DFT results

* substitutional N on the O site in the Mo(110)/m-HfO2(010)/Mo(110) metal–insulator–metal stack, 1.4 Å from the electrode's outer plane at interface 1, at a site bonded to 2 Hf + 2 Mo, 9.4×10¹³ per cm²: r²SCAN (remark: one site in one model; not checked against measurements) E_f at the electrode's EF (N2 and O2 molecule references) 2.10 eV
* N vacancy in a stack of orthorhombic Hf0.5Zr0.5O2 between TiN(111) electrodes with 5.6 more O per nm², 1.1 Å inside the electrode from interface 1, at a site bonded to 6 Ti, 6.3×10¹³ per cm²: LAK (remark: one site in one model; not checked against measurements) defect formation energy for electrons exchanged with the electrode Fermi level, with respect to N2 molecules 3.27 eV
* N vacancy in a TaN(001)/monoclinic HfO2(001)/TaN(001) stack, in the electrode's outer plane at interface 1, at a site bonded to 5 Ta, 7.5×10¹³ per cm²: GGA-PBEsol (remark: one site in one model; not checked against measurements) defect formation energy for electrons exchanged with the electrode Fermi level, with respect to N2 molecules 3.06 eV
* F_i in a supercell of a-HfO2 between TiN(001) electrode slabs with an added 5.2 O per nm², 2.5 Å from the electrode's outer plane at interface 1, 8.6×10¹³ per cm²: LAK (remark: one site in one model; includes a wider rearrangement of the stack; not checked against measurements) defect formation energy for electrons exchanged with the electrode Fermi level, with respect to F2 molecules -2.76 eV